According to r2SCAN+SOC, the (110) surface of Mg2LaPd (Cmcm) (11.9 Å film) (remark: doubtful: it includes the strain energy of another functional's geometry) has a surface energy σ of 1.1 J/m².

At the r²SCAN level, Pd₂W (No. 139) shows a density of electronic states g(E) within roughly 0.4 eV on either side of the Fermi level of 0.690 states/eV per atom.

At the HSE12 level, the Se(O) defect (2-fold site) in Cu₂IrO₅ (No. 15) (1 in every 30 substituted) shows a density of electronic states g(E) within roughly 0.4 eV on either side of the Fermi level of 0.284 states/eV per atom.

At the optB88-vdW level, an ultrathin sheet of MoFeO₄Cl (No. 129) (1L nanosheet) (remark: not the ground state) shows a largest atomic spin magnetic moment of 3.829 Bohr magnetons.

At the HSEsol+SOC level, a (11-20) film of RaO (about 12 Å thick, with Ba for the outermost Ra) shows a calculated Eg of 2.1 eV.

According to r²SCAN, Cu₂AgSrSb₂ (101̄0) (No. 164) (11.4 Å thick) has a calculated Eg of 0.0 eV.

At the HSE06 level, Y6Rh5Ga (Immm) (remark: doubtful: it includes the strain energy of another functional's geometry) shows a formation energy from the elements of -0.9 eV per atom.

At the HSE06 level, Sn2SiSe3S (Cm) shows a mass density of 4.068 g/cm3, an average distance from each atom to its closest neighbor of 2.346 angstrom, a lattice parameter along the a axis of 10.10 angstrom, a b lattice parameter of 7.814 angstrom, a unit-cell edge length c of 6.273 angstrom and a lattice angle β of the conventional cell of 118.2 deg.